Simulation summary

formula, space group, system, functional, remark, mean electron mass [m_e]
LaYTa2O8, P2, -, DFT-PBEsol, -, 1.70
monoclinic lutetium yttrium oxide (LuYO₃), #8, -, DFT-PBEsol, -, 1.06
orthorhombic barium zirconium tin oxide (Ba₃Zr₂SnO₉), #65, -, PBE+U, doubtful, 0.64
monoclinic lanthanum lutetium scandium oxide (LaLu₅Sc₂O₁₂), #8, -, DFT-PBE, doubtful, 0.52
monoclinic lanthanum yttrium scandium oxide (LaYSc₂O₆), #8, -, DFT (LDA), -, 1.36
monoclinic Cd₄MgZn₃Se₃Te₅, #6, -, PW91, -, 0.08
monoclinic Cd₄S₂SeTe, #6, -, DFT (r2SCAN), -, 0.12
monoclinic Li₃PSe₃S, #8, -, PBE+D3(BJ), -, 1.08
SnSiGeN4, Pm, -, DFT (r2SCAN), -, 0.29
monoclinic Ge₂SeTe, #11, "nanosheet, 2L", r²SCAN+rVV10, "doubtful: the cells may differ in a second way, such as a distortion that only some of them made, so their differences needn't come from the stated change", 0.30
rhombohedral lithium bismuth hafnium oxide (LiBiHf₂O₆), #146, -, DFT (LDA), -, 0.61
rhombohedral BiSbSTe₂, #160, -, r²SCAN+rVV10, -, 0.24
orthorhombic Ti₂SiGeO₈, #71, -, WC, -, 0.61
NaGeNO, Pca21, -, DFT-PBEsol, -, 0.33
monoclinic calcium titanium manganese oxide (Ca₂TiMn₂O₈), #12, -, DFT-PBEsol, doubtful, 2.04
Rb2SnBr3I3, Fmm2, -, DFT-PBE, doubtful: the gap is so narrow that the bands may be inverted, 0.22